the α-VSr2O4 (001) surface (12.8 Å thick) was studied in MACE-MPA-0 (machine-learned potential), where its surface energy per unit area equals 0.6 J/m². Within DFT (PBE), a Cd dopant on a Ga site (CdGa) in Li2GaAlO4 (lithium gallium aluminum oxide) (#12) (substitution level 1/4) is found to have a theoretical widest band gap in the vicinity of the Fermi level of 3.981 eV and a theoretical energy gap between occupied and unoccupied states of 0.000 eV. Within DFT (PBEsol), the zinc-blende SiGe (110) surface (9.8 Å thick hydrogen-passivated film) is found to have a surface energy referenced to the bulk and molecular H2 of 0.244 J/m². Within DFT (r2SCAN), a neutral Ca-on-Li antisite in Li2CaSiO4 (I-42m) (32-atom cell, from the pure elements) is found to have a formation energy of 3.6 eV.